Computed values

crystal & space group & system & functional & remark & result \\
\hline
Ta$_4$AlGe(100) surface & No. 97 & 6.2-Å-thick slab & r²SCAN & - & work function 3.8 eV \\
CaRu2O6 & P-31m & - & SevenNet-0 (machine-learned potential) & - & shear modulus (Hill average) 26.53 GPa; Young's modulus (Hill average) 72.70 GPa; elastic constant C11 149.4 GPa; elastic constant C12 103.2 GPa; elastic constant C13 64.33 GPa; elastic constant C33 107.7 GPa \\
Ti3Co5Al2 & P4/mmm & (101) surface, 11.4 Å film & BEEF-vdW & - & density of states within about 0.2 eV of the Fermi level 0.645 states/eV per atom; spin polarisation near the Fermi level 22.78 %; largest spin moment on one atom 0.664 μB \\
Co$_2$P$_2$O$_7$(110) surface & No. 12 & 10.0-Å-thick slab & LDA+U & - & magnetic moment 0.5 μB/atom \\
TaPd & No. 129 & substitutional Y impurity at the Pd site (Y$_\text{Pd}$), 1 of 16 replaced & HSE & - & density of states within about 0.4 eV of the Fermi level 0.501 states/eV per atom \\
Mg$_4$IrPtSi$_2$(11$\bar{2}$0) surface & No. 187 & 6.3-Å-thick slab & GGA-PBEsol & - & surface energy 1.4 J/m2 \\
Fe$_3$In$_2$Si$_3$ & No. 2 & - & r²SCAN & - & volume 14 Å³/atom \\
Ti$_2$TaMo$_6$ & No. 12 & neutral Mo monovacancy (V$_\text{Mo}$) (14-fold site), 27-atom supercell, elemental reference states & LDA & doubtful: it includes the strain energy of another functional's geometry & formation energy 4.1 eV \\
Ca$_5$MgS$_6$(010) surface & No. 12 & 11.8-Å-thick slab & r2SCAN+D4 & - & ionization potential 4.6 eV \\
MAX-phase Nb$_2$GaC & - & substitutional Sn impurity at the Ga site (Sn$_\text{Ga}$), 1 of 8 replaced & GGA-PBEsol & - & substitution energy 0.3 eV \\
Ti2VGe2 & P4/mbm & (101) surface, 7.7 Å film & r²SCAN & - & mean distance to the nearest neighbour 2.526 Å; distance between the film's outermost nuclei 7.246 Å; shortest distance between two atoms 2.454 Å \\
SrCoNi2 & R-3m & (11-20) surface, 4.0 Å film & r²SCAN & - & density of states within about 0.2 eV of the Fermi level 0.714 states/eV per atom; spin polarisation near the Fermi level -47.86 %; largest spin moment on one atom 2.055 μB \\